Simulation summary

the Co₂ZnGa₄Ge (110) surface (#6) (no spin) was studied in r2SCAN+rVV10 (remark: perhaps lowered by a distortion), where its surface energy equals 1.4 J m-2.
the Ca₅Pt₃ (211) surface (#140) was studied in DFT-r2SCAN, where its surface energy equals 0.7 J m-2.
Within DFT-r2SCAN, the InAlO₃ (112̄0) surface (#160) is found to have a surface energy of 1.4 J m-2.
Within DFT-r2SCAN, the Ag₈CdAl₆TcF₃₂ (201) surface (#2) (remark: perhaps lowered by a distortion) is found to have a surface energy of 0.5 J m-2.
the Cu₂Mg₈S₉ (21̄1̄1) surface (#162) was studied in r2SCAN+rVV10, where its surface energy equals 0.8 J m-2.
Within DFT-r2SCAN, the VMn₃Co₄ (110) surface (#229) is found to have a surface energy of 2.6 J m-2.
the Sc₄AlN₃ (101̄0) surface (#194) was studied in DFT-r2SCAN, where its surface energy equals 1.4 J m-2.
Within r2SCAN+rVV10, the PrRhTe (110) surface (#216) is found to have a surface energy of 1.1 J m-2.
the GdBi₁₅Te₁₅Se₁₆S (101) surface (#1) was studied in r2SCAN+rVV10, where its surface energy equals 0.4 J m-2.
Within DFT-r2SCAN, the (110) surface of SrLa5Al8Th2O24 (P-4m2) is found to have a surface energy of 1.5 J m-2.
Within DFT-r2SCAN, the BaCuGe (101̄3) surface (#194) is found to have a surface energy of 0.7 J m-2.
the Zn₁₂As₇Te₂ (100) surface (#8) was studied in DFT-r2SCAN, where its surface energy equals 0.4 J m-2.
the Cs₂NH₂ (101̄) surface (#5) was studied in r2SCAN+rVV10 (remark: perhaps lowered by a distortion), where its surface energy equals 0.1 J m-2.
the C₃AsN₃F₈ (112̄) surface (#15) was studied in r2SCAN+rVV10, where its surface energy equals 0.1 J m-2.
The (10-10) surface of Nb3Mo2Si3C (P63/mcm) was studied in DFT-r2SCAN, where its surface energy equals 2.4 J m-2.
Within r2SCAN+rVV10, the potassium lanthanum sulfide (101̄4) surface (#166) is found to have a surface energy of 0.5 J m-2.